Computed values

α-cristobalite SiO2(101) slab with single (Q3) silanols at a coverage of 4.9 nm⁻², C atom (in C13H17Hf; bonded to 3 C and Hf; one of 2 alike) of the adsorbed product of the step O-H* + Hf(MeCp)2Me(OMe) → O-Hf(MeCp)2Me* + MeOH, coverage 0.61 per nm²
functional: HSE06 ΔSCF on r2SCAN+rVV10 geometries
remark: its lab check passed, but had no case like this; the product may have lower forms
C 1s BE (vs. E_vac of the adsorbate-free surface, one-point calibration to experiment): 290.33 eV

O-precovered Ru(0001) (0.25 ML, hcp sites, 2×2), C atom (bonded to 3 H and S) of intact adsorbed MeSO3H, coverage 0.99 per nm²
functional: r2SCAN ΔSCF on r2SCAN+rVV10 geometries
remark: its lab check passed, but had no case like this; at best metastable, as a reacted form is lower
C 1s BE (vs. EF, one-point calibration to experiment): 285.39 eV

bare Mo(110), C atom (bonded to 2 H and 2 C) of intact adsorbed butanal, coverage 0.89 per nm²
functional: PBEsol ΔSCF on r2SCAN+rVV10 geometries
remark: its lab check passed, but had no case like this
C 1s BE (vs. EF, one-point calibration to experiment): 285.03 eV

bare (0001) surface of α-Al2O3, C atom (in C4H12NSi; bonded to 3 H and N; one of 2 alike) of the adsorbed product of the step SiMe2(NMe2)2 → SiMe2(NMe2)* + NMe2*, coverage 0.73 per nm²
functional: r2SCAN ΔSCF on r2SCAN+rVV10 geometries
remark: its lab check passed, but had no case like this; the product may have lower forms
C 1s BE (vs. E_vac of the adsorbate-free surface, one-point calibration to experiment): 290.69 eV